First-principles data

Bi4 Fe5 La1 O15 (space group P1) by r2SCAN+U → calculated band-gap energy (incl. SOC) 2.40 eV
schafarzikite-type ZnSb2O4, temperature: 900, carriers: holes, doping: 19 by r2SCAN's bands with HSE06's correction to the gap (with spin-orbit coupling) → calculated band-gap energy (incl. SOC) 3.68 eV